DFT results

MgYAu2Zn2 (P-3m1), (11-20) surface, 4.4 Å film by r2SCAN+D3(BJ) => calculated bandgap energy 0.0 eV
In4AlP2Sb3 (#5), (100) surface plane, 14.6 Å film by DFT-PBEsol => calculated bandgap energy 0.8 eV
Fe-Rh-Zn compound Fe4Rh5Zn (#123), (101) surface plane, 11.6 Å film by HISS => calculated bandgap energy 0.0 eV
Y-Ir-Ni compound Y2IrNi (#11), (010) surface plane, 4.1 Å film by DFT-r2SCAN => calculated bandgap energy 0.0 eV
lithium indium fluoride LiInF3 (#2) by DFT-HSE06 => calculated bandgap energy 4.8 eV
SrFeB (P4/nmm) by DFT-HSE06 => calculated bandgap energy 0.0 eV
hafnium zirconium titanium sulfide HfZr2TiS8 (#21) by GW (G0W0 from r2SCAN) => calculated bandgap energy 1.0 eV
Sc-Co-In-Ga compound Sc4Co6InGa (#164) by DFT-r2SCAN (remark: doubtful: it relaxed to a cell whose proportions differ from the given one's by over 8%) => calculated bandgap energy 0.0 eV
TlHfS2Cl (#11), (010) surface plane, 12.8 Å film by DFT-r2SCAN => calculated bandgap energy 1.6 eV
Pd5Se (C2/m) by PBEsol+DMFT => calculated bandgap energy 0.0 eV
mercury indium selenide Hg2InSe (#12) by HISS => calculated bandgap energy 0.0 eV
cerium iridium antimonide CeIrSb (#62), (010) surface plane, 6.8 Å film by DFT-r2SCAN (remark: doubtful: the gap is so narrow that the bands may be crossed or inverted) => calculated bandgap energy 0.1 eV
tantalum molybdenum boride TaMoB (#63), (001) surface plane, 4.7 Å film by DFT-HSE06 => calculated bandgap energy 0.0 eV
Ca2ZnNAs (#11) by DFT-HSE06 => calculated bandgap energy 1.5 eV
ScTeSe (#63), (010) surface plane, 14.5 Å film by DFT-r2SCAN => calculated bandgap energy 0.0 eV
Y-Pt-Pd-Sn compound Y3PtPd2Sn3 (#189), (10-10) surface plane, 19.3 Å film by HSEsol => calculated bandgap energy 0.0 eV
Ti-V-Mn compound TiV5Mn4 (#123), (110) surface plane, 8.1 Å film by DFT-HSE06 => calculated bandgap energy 0.0 eV
Co3Tl2O8 (C2/m) by DFT-r2SCAN => calculated bandgap energy 0.0 eV
SrMg2SbBi (Cm) by DFT-PBEsol => calculated bandgap energy 0.8 eV
BaAg3Sb2 (C2/m), (100) surface, 7.9 Å film by SCAN+rVV10 => calculated bandgap energy 0.0 eV
Sr2CrN3 (P-1), (001) surface, 12.1 Å film by DFT-HSE06 => calculated bandgap energy 2.3 eV
chromium cobalt phosphide CrCoP (#62), (010) surface plane, 5.2 Å film by DFT-PBEsol => calculated bandgap energy 0.0 eV
silver gold vanadium selenide Ag2AuVSe4 (#111) by TPSSh => calculated bandgap energy 1.2 eV
Mo-Al compound Mo3Al8 (#12), (100) surface plane, 4.5 Å film by HSEsol => calculated bandgap energy 0.0 eV
Pt-Pd-Al compound Pt4Pd3Al (#69) by HSEsol => calculated bandgap energy 0.0 eV
Zr2NiCu (P21/m), (001) surface, 11.9 Å film by HSEsol+SOC => calculated bandgap energy 0.0 eV
Ca-Mg-Ga compound Ca3Mg2Ga4 (#12), (110) surface plane, 12.4 Å film by DFT-HSE06 => calculated bandgap energy 0.0 eV
LaYFe2CSi2 (#8) by HISS => calculated bandgap energy 0.0 eV
Sn2InSbTe5 (#36), two-dimensional (2D) nanosheet, 2 layers by HSE12s => calculated bandgap energy 1.1 eV
ZnMoO4 (P2/c), (110) surface, 7.2 Å film by HISS => calculated bandgap energy 4.7 eV [experimental value: bulk ZnMoO4 (wolframite, P2/c): band gap = 3.22 eV]
NbPtCu (P-6m2) by DFT-HSE06 => calculated bandgap energy 0.0 eV
NbPd8 (I4/mmm), (100) surface, 16.5 Å film by TM => calculated bandgap energy 0.0 eV